DFT (r2SCAN) run on Fe5Ga (space group No. 65), gallium interstitial (Ga_i) (remark: with the framework broken) finished: binding energy of one added Ga atom = -3.57 eV